First-principles data

calcium germanide (Ca₃Ge₄) in P6₃/m was studied in r²SCAN shifted to the HSE06 gap, where its theoretical absorption threshold measured from the band-gap energy equals 0.16 eV, its energy at which direct absorption first reaches 10 per micrometre equals 1.08 eV, its direct optical absorption coefficient α at λ = 589 nm equals 51 per μm and its photovoltaic efficiency limit of a 0.5 μm film from direct optical transitions equals 20.9 %.